First-principles data

- BaCuSe2 (001) in P4/nmm, No. 129, 9.4 Å thick film: DFT-r2SCAN density of electronic states g(E) within roughly 0.2 eV on either side of the Fermi level 0.489 states/eV per atom
- MgPtPd4 (100) in Cmmm, No. 65, 3.9 Å thick film: DFT-r2SCAN surface formation energy 1.73 J/m²